Compound	Space group	System	Theory	Remark	Result
CdCuKS2	Cmme	-	LDA+U	-	harmonic mean of the directional hole effective masses 0.993 m0; frequency of the highest optical mode at Γ in the computed cell 415.5 1/cm
CdAgLiSiSe3Te	P1	-	HSE06	-	mean Li–neighbor distance (4 nearest neighbors) 2.585 Å
Nb4MoN5	P-6m2	-	r²SCAN	-	E_f -1.14 eV atom⁻¹
3R graphite (C)	-	uniaxial strain ∥ [11-20]: +2%, transverse dimensions constant	SCAN+rVV10	-	E(ε) − E(0) 11.44 meV/atom; longitudinal stress in uniaxial tension (+) or compression (−) 21.05 GPa
CoLaPoO6	P312	-	PBEsol+U	doubtful	harmonic mean of the directional hole effective masses 4.352 m0
LaRuSn	P4/nmm	-	GGA-PBEsol	-	density of states within about 0.2 eV of the Fermi energy 0.974 states/eV per atom; Hill shear modulus 27.34 GPa; aggregate Young's modulus Y (VRH) 73.05 GPa; elastic stiffness c11 137.1 GPa; elastic stiffness c12 69.02 GPa; elastic stiffness c13 39.09 GPa
Fe8B3C	P422	-	HISS	-	density of states within about 0.4 eV of the Fermi energy 0.209 states/eV per atom; spin polarization near the Fermi level -16.99 %; largest on-site spin moment 3.071 Bohr magnetons
AlMoTiN	P-6m2	-	PET-MAD-S 1.6 (machine-learned potential)	-	bulk modulus B_0 170 GPa